First-principles data

amorphous indium gallium oxide with an atomic In:Ga ratio of 2:1, O atom (bonded to 3 In and 1 Ga; 2.51 Å from the defect) at an O vacancy holding one H (charge +1; as H on metal; the missing O was bonded to 3 In and 1 Ga; nearest metals In at 2.2 Å, In at 2.2 Å, In at 2.2 Å, Ga at 2.3 Å and Ga at 4.0 Å) | HSE06 on r²SCAN geometries (remark: such values missed their lab check; a learned potential made the glass) | ¹⁷O quadrupolar coupling constant C_Q: 3.24 MHz
amorphous indium gallium oxide with an atomic In:Ga ratio of 1:2, Ga atom (with a share of the trapped electrons; neighbours O at 1.86, 1.93 and 2.12 Å; nearest metal In at 2.74 Å; 1.73 Å from the defect) at an O vacancy holding one H (charge -1; as H on metal; the missing O was bonded to 1 In and 2 Ga; nearest metals Ga at 1.7 Å, Ga at 1.9 Å, In at 2.2 Å, In at 3.2 Å and Ga at 3.5 Å) | HSE06 ΔSCF on r²SCAN geometries (remark: not checked against measurements; a learned potential made the glass; the structure isn't a minimum in HSE06; metals trap two of the electrons, and in HSE06 such forms are almost never as stable as charge +1; without the cell's charged background, about 0.2 eV higher per unit of positive charge) | ΔE_B(Ga 2p) with respect to the pristine-film Ga average: -0.29 eV
reaction Sc(Me-amd)Cp2* → Sc(cyclo[CCHCHCHCH])(Me-amd)(Cp)* + H* on Al/Sc-terminated Al3Sc(111) precovered with 10.3 Sc per nm², 2.03 nm² cell, Me-amd: N,N'-dimethylacetamidinate | harmonic transition-state theory on RPBE//rev-vdW-DF2 (remark: the barrier may be far too high, as the path may not begin at the reactant's lowest pose; the surface itself rearranges; the program warned about an electronic state; the barrier may be far too high, as the top wasn't joined to the reactant; no saddle, as the path falls straight to the products; may be too fast, as any rise to the separated fragments isn't counted) | reactive sticking coefficient at 300 °C (log10): -5.9
amorphous indium gallium oxide with an atomic In:Ga ratio of 1:1, nearest metal to an H on metal at an O vacancy holding one H (charge -1; with two electrons trapped on metals) | LAK ΔSCF on r²SCAN geometries (remark: not checked against measurements; a learned potential made the glass; some sites may ionize in a larger cell; some sites aren't minima in HSE06; some sites include a lasting rearrangement of the glass; most sites are probably less stable than at charge +1) | intersite spread in the chemical shift of the Ga 2p photoelectron binding energy (1σ, restricted to the 18 sites where that atom is Ga): 0.33 eV
amorphous In-Ga-Zn-O (In:Ga:Zn = 2:1:2), Zn atom (bonded to 4 O; 3.70 Å from the defect) at an O vacancy holding two H (charge 0; as two H on metals; the missing O was bonded to 1 In, 1 Ga and 1 Zn; nearest metals Ga at 1.7 Å, Zn at 2.1 Å, In at 2.2 Å, Zn at 3.4 Å and Ga at 3.5 Å) | HSE06 on r²SCAN geometries (remark: such values missed their lab check; a learned potential made the glass) | QCC C_Q for Zn-67: 20.7 MHz
amorphous InGaZnO4, Ga atom (with a share of the trapped electrons; neighbours O at 1.89 and 1.95 Å; H at 1.62 Å; nearest metal In at 2.61 Å; 1.59 Å from the defect) at an O vacancy with one H 2.6 Å away (charge -1; as H on metal; the missing O was bonded to 1 In, 1 Ga and 1 Zn; the metals nearest to the vacant site are In at 1.5 Å, Ga at 1.6 Å, Ga at 2.6 Å, Ga at 3.5 Å and Ga at 3.6 Å) | LAK on r²SCAN geometries (remark: such values missed their lab check; a learned potential made the glass; the structure isn't a minimum in HSE06; metals trap two of the electrons, and in HSE06 such forms are almost never as stable as charge +1) | ⁷¹Ga quadrupole coupling constant (C_Q): -24.7 MHz | EFG asymmetry parameter η: 0.77
interstitial N in the subsurface of Si/Ti-terminated Ti5Si3(0001), least strongly bound atom of the N adlayer (4.2 nm⁻², 2 per cell), lowest-energy site at a depth of up to 2.15 Å, other adatoms remaining on the surface | BEEF-vdW on rescaled rev-vdW-DF2 geometries (remark: the same calculation in rev-vdW-DF2 missed its lab check on pure metals; reference state: metastable, as a structure with one of the layer's atoms under the surface lies lower) | energy difference ΔE with respect to N at the surface adsorption site: -2.38 eV
B diffusion along the coincidence interface of Cu(111) with Ru(0001), matched at 13:12 surface cells, rotated by 16.1°, Ru strained by -2.7% and -2.7% | DFT-r2SCAN (remark: this method missed its lab check; an idealized interface) | activation energy for diffusion along [-101] (including any defect formation energy): 0.81 eV | activation energy for diffusion along [1-21] (including any defect formation energy): 0.81 eV | change in diffusion activation energy from bulk to boundary (direction of lowest activation energy): -0.14 eV | Q_gb,min − Q_bulk + E_seg: -1.83 eV
Sb at the Cu(111)/Ta2N(0001) coincidence interface (trigonal Ta2N, Ta-terminated), 0.72 nm² of interface per solute atom, surface cell ratio 13:9, relative rotation 13.9°, residual Ta2N strain -1.2% / -1.2% | DFT-r2SCAN (remark: this method missed its lab check; an idealized interface, with no sites tried inside the Ta2N; the conductor would break within itself first) | solute-induced change in the work of separation per solute atom in the Rice-Wang model, solute on the Ta2N side after fracture (negative = embrittling): -2.57 eV | change in interfacial work of separation ΔW_sep per area, solute on the Ta2N side after fracture: -0.57 J/m²
CoCl2(10-14) with one added CoCl2 unit, reaction Co* + 2 Cl* + 2 CO(g) → CoCl2(CO)2(g) at the added Co atom (originally bonded to 4 Cl), 1.49 nm² cell | rev-vdW-DF2//r²SCAN+rVV10 (remark: not checked against measurements; another spin state is close in energy) | overall reaction energy, normalized per atom removed: -1.07 eV
reaction C2H2* → 2 CH* on Al-terminated θ-CuAl2(001) precovered with 5.5 N per nm², slab cell with a surface area of 1.46 nm² | harmonic transition-state theory on r²SCAN+rVV10//rev-vdW-DF2 (remark: the same calculation in rev-vdW-DF2 missed its lab check on clean surfaces' barriers; the barrier may be too high, as the path starts above the reactants' lowest state; the surface itself rearranges; the layer rearranges into a higher form than its reference, and a lower one may exist; any barrier to entering the layer is left out) | log10 γ (reaction probability per gas-phase collision with the surface, no blocking by the layer, 300 °C): 0.0
Ir (space group Fm-3m), (111) cleavage through a layer of substitutional Zr on Ir sites, Zr areal density 3.91 nm⁻², i.e. 1 per 4 in-plane primitive cells, uncharged cell, interlayer spacing 2.22 Å at the cut | DFT-r2SCAN (remark: this method missed its lab check) | segregation energy per Zr atom from the bulk to the relaxed fracture surface (negative for an embrittler): -0.35 eV | relative change in relaxed cleavage energy compared with the pristine crystal: -4.3 %
monoclinic As2Te3, As-site Ba, 4i lattice site, nearest-neighbour shell of 3 Te atoms, mean separation 2.67 Å | DD-RSH-CAM (remark: a lower state may be missing; a charge may not be stable; not converged with the cell's size; spin-orbit coupling matters here, and is left out; this method missed its lab check) | (−/+) charge transition level above the VBM: 0.01 eV | (−/+) charge transition level below the CBM: 0.60 eV
homogeneous gas reaction Zn(C2H5)2 + NH2 → Zn(CH3CH)(C2H5) + NH3 (abstraction route) | transition-state theory with Eckart tunneling on r²SCAN-D4//ωB97X-D3(BJ) | log10 of the high-pressure-limit rate constant (cm³ molecule⁻¹ s⁻¹) at 100 °C: -12.7 | log10 of the high-pressure-limit rate constant (cm³ molecule⁻¹ s⁻¹) at 200 °C: -12.6 | log10 of the high-pressure-limit rate constant (cm³ molecule⁻¹ s⁻¹) at 300 °C: -12.6 | log10 of the high-pressure-limit rate constant (cm³ molecule⁻¹ s⁻¹) at 400 °C: -12.5
Ni(CH2CHCH2)Cp adsorbed on Si-terminated NiSi2(111) precovered with 5.2 CH3 per nm², slab cell with a surface area of 1.15 nm² | rev-vdW-DF2 | smallest bond length between Ni of the adsorbate and Si of the surface: 2.33 Å | smallest bond length between C of the adsorbate and Si of the surface: 1.93 Å | max. Ni-C bond length (adsorbate): 2.25 Å | maximum C-C bond length within the adsorbate: 1.51 Å
the reaction Ru(acac)3* → Ru(CH3C(O)CHC(CH2)O)(acac)2* + H* on Ru(0001) precovered with 5.0 CH3 per nm², 1.59 nm² cell, acac: acetylacetonate | rev-vdW-DF2 (remark: this method missed its lab check on clean surfaces' barriers; any barrier to entering the layer is left out) | saddle-point energy with respect to the gaseous reactant: -0.95 eV
nearest-neighbor O_Se–O_Se pair on opposite sides of a free-standing 2H-MoSe2 monolayer | r²SCAN+rVV10 | preferred charge state when the Fermi level lies at the middle of the band gap: 0.00 e
transition state for conversion of Ta(CH3O)2Br3 and CH3OH into Ta(CH3O)3Br2 and HBr by homogeneous vapor-phase protonolysis, singlet pathway | ωB97X-D3(BJ) | magnitude of ν_imag: 352 cm⁻¹ | Hirshfeld fragment charge (first reactant): 0.00 e
isolated Ta adatom on single-layer MoTe2, no chemical reaction with the support | DFT-PBEsol (remark: the same calculation in r2SCAN+rVV10 missed its lab check; rests on an intact structure that is metastable against reacting with the surface) | atomic binding energy to the surface, referenced to the atom in vacuum (positive if bound): 2.76 eV
amorphous hydrogenated silicon carbide (a-SiC:H) containing 42 at.% hydrogen (Si40C44H60 model), reaction Si-C + CH3OH → Si-OCH3 + H-C of one molecule with one Si-C bond, at one 1.88 Å bond picked for a low transition state, with the attacked Si bonded to 4 C, and the leaving C to 4 Si at angles of 85°, 119° and 137° to the bond, with the molecule beside it, before it reacts | r²SCAN+rVV10 (remark: the glass is a bond-switching model) | d(Si–C) between the attacked and leaving atoms: 1.88 Å | Si···O separation of the attacked centre and the guest molecule's O: 5.11 Å | r(O_mol···H_transferred): 0.97 Å | internuclear distance r from the migrating H to the leaving-group C: 5.74 Å
amorphous In-Ga-Zn-O (In:Ga:Zn = 2:1:3), In atom (with a share of the trapped electrons; neighbours O at 2.12, 2.14, 2.14 and 2.25 Å; nearest metal In at 3.18 Å; 2.01 Å from the defect) at an O vacancy (charge 0; the missing O was bonded to 3 In; nearest metals In at 1.9 Å, In at 2.0 Å, In at 2.6 Å, Ga at 2.7 Å and Ga at 3.2 Å) | DFT-r2SCAN (remark: not checked against measurements; a learned potential made the glass; with the core hole its sign may differ) | initial-state In 1s core-level binding energy shift relative to the In average in the defect-free film: 0.04 eV | initial-state In 1s core-level shift (CLS) from the same atom's binding energy in the pristine structure: 0.22 eV
shorted capacitor with Ta-ended TaN(111) electrodes on both sides of monoclinic (P21/c) HfO2 (001), 8 cation planes thick, clamped to the polar phase's lattice, twofold axis a along the polar phase's long axis, rock-salt TaN strained to fit the film, abrupt single-domain model | PBEsol with a finer k-mesh on r²SCAN+rVV10 geometries (remark: not checked against measurements; an electrode reconstructed in the reference capacitor) | energy measured from that of the same MIM capacitor with a polar film: -17 meV per formula unit
ordered Hf0.5Zr0.5O2 (space group Pc), O-site C adjacent to O-site N, polar orthorhombic phase, Hf and Zr in alternate (001) planes, charge 0, spin 1/2, on the O site with 2 Hf and 2 Zr at a mean 2.19 Å and the O site with 2 Hf and 2 Zr at a mean 2.19 Å, about C1 symmetry, nucleus: O with 2 Zr at 2.03 to 2.18 Å and 1 Hf at 2.10 Å, 2.73 Å from the atom with the most spin | DFT-HSE06 | integrated p spin density inside the atomic PAW sphere: 0.017 electrons
zinc-blende GaP (space group F-43m), Pd on Ga's site, charge -3, atom: P with 3 Ga at 2.30 Å and 1 Pd at 2.31 Å, 2.3 Å from the defect | DFT-r2SCAN | net Bader charge on P in the ground state: -0.62 e | Bader charge difference Δq of P (defective minus pristine crystal): 0.18 e
gaseous hydrogen cyanide (HCN), N atom (bonded to C), isolated molecular species | all-electron r²SCAN ΔSCF on r²SCAN+rVV10 geometries | ΔE_B(N 1s) relative to N bound to 3 H in NH3(g): 1.18 eV
outward O diffusion at NbSi2(10-12) (Si-terminated), 9.8 O/nm² adlayer (10/cell), weakest-bound atom, 2.15–4.3 Å deep → subsurface ≤ 2.15 Å deep, most stable site of each range, rest on the surface | r²SCAN+rVV10 on rescaled rev-vdW-DF2 geometries (remark: not checked against measurements; the layer reconstructs the surface, and other reconstructions may be lower; not the effective barrier, as the route passes a lower minimum that would trap the atom) | energy of the saddle point relative to the starting site, without zero-point energy: 0.93 eV
bare wurtzite ZnO(10-10), C atom (in C6H14N; bonded to H, N and 2 C; one of 2 alike) of the adsorbed product of the step SiH3* → SiH2* + H* (earlier: SiH3(NiPr2) dissociates at its bond to NiPr2), coverage 0.75 per nm² | r²SCAN ΔSCF on r²SCAN+rVV10 geometries (remark: its lab check passed, but had no case like this; the product may have lower forms) | C 1s binding energy (referenced to the vacuum level of the adsorbate-free surface, calibrated to one measured line): 290.04 eV
hexagonal La2O3, clean (0001) surface, ordered monolayer of the thiol C18H38S (R-SH → RS* + H*, R = octadecyl, H* on a surface anion), grafting density 4.99 molecules/nm², 2 per simulation cell | rev-vdW-DF2 (remark: not checked against measurements; includes a rearrangement of the surface) | monolayer formation energy per molecule from the uncoated substrate and the vapor (negative values favorable): -1.95 eV | ΔE_rxn per unit area (vs uncoated surface + gas, negative if exothermic): -9.7 eV/nm²
a shorted capacitor of wurtzite Al0.67Sc0.33N (0001) between Pt(111) electrodes, 8 cation planes thick, ordered alloy with zigzag chains of the rarer cation, fcc Pt strained to fit the film, abrupt single-domain model, with Mo in place of the metal of the electrode's first plane at its top interface, at the bottom electrode | PBEsol with a finer k-mesh on r²SCAN+rVV10 geometries (remark: the same calculation in r2SCAN+rVV10 missed its lab check; an electrode reconstructed; includes any change in the interface's bonding) | change in electron Schottky barrier height on polarization reversal (P away from minus toward the electrode): -0.46 eV
the reaction SiH3N(CH3)2* → SiH2N(CH3)2* + H* on Sc/Si-terminated ScSi(010) (axes c < a < b) | rev-vdW-DF2 (remark: not checked against measurements) | reaction energy at infinite separation of the adsorbed species: -0.15 eV
2H-WSe2:Br (P63/mmc, [Br] = 6.7×10²⁰ cm⁻³, 2.08% of Se sites), layered crystal in bulk form, neutral dopant superlattice, r2SCAN+rVV10 cell parameters of the undoped host, SOC excluded | r²SCAN on r²SCAN+rVV10 geometries (remark: the same calculation in HSE06 missed its lab check; the sampled k-points may miss some valleys) | Drude effective mass of the pure host with as many conduction electrons on a homogeneous positive background: 0.571 mₑ | unscreened plasma energy E_p of the undoped host with an equal conduction-electron density on a uniform positive background: 1.27 eV
AlN (space group P6_3mc), ordered alloy with O substituting for 1 of 8 N atoms, neutral wurtzite-based Al8N7O cell of symmetry P1, uniaxial tensile stress along [0001], transverse and shear stresses relaxed | DFT-PBEsol (remark: not checked against measurements; may be of another magnetic state; the cell distorts with no load, and only one orientation of that was followed; a metastable form, as the cell has a lower one with no load; earlier instabilities weren't tested; the crystal gives way abruptly) | ideal tensile strength (first maximum of the true stress): 27.9 GPa | engineering strain corresponding to the ideal tensile strength: 10 %